Simulation summary

tetragonal Au1 Br6 Cu1 K2 [I4/mmm, No. 139] | r2SCAN+rVV10 | me* 0.25 m₀
orthorhombic SiP [Cmc21] | r2SCAN+rVV10 | me* 0.52 m₀
Hg2Ta2O7 [Fd-3m] | r2SCAN | me* 0.26 m₀
monoclinic C12H13NO2 [P2_1, No. 4] | r2SCAN+rVV10 | me* 2.20 m₀
trigonal Cd1 Cl6 Rb1 Sc1 [P-31c, No. 163] | r2SCAN+rVV10 | me* 4.00 m₀
tetragonal Ba1 O7 Pa2 Rb2 [I4/mmm, No. 139] | r2SCAN | me* 16.00 m₀
Li2PbSiS4 [I-42m] | r2SCAN | me* 0.49 m₀
trigonal Ba2 Br1 Cl1 H2 O2 [P3m1, No. 156] | r2SCAN | me* 0.43 m₀